Computed values

compound & space group & system & theory & E$_{surf}$ [J m⁻²] \\
\hline
V4Cr & R-3m & (10-11) surface, 3.4 Å film & SevenNet-0 (machine-learned potential) & 3.48 \\